AsAuO4 in No. 15 by HSE06+BSE -> lowest direct exciton binding energy 1.910 eV
O5SSeTl2 in No. 1, at the lattice parameters of Cs2SeSO5 by G0W0+BSE -> lowest direct exciton binding energy 1.472 eV, energy of the first bright exciton 4.606 eV, refractive index at λ = 589 nm from the Bethe–Salpeter equation 1.789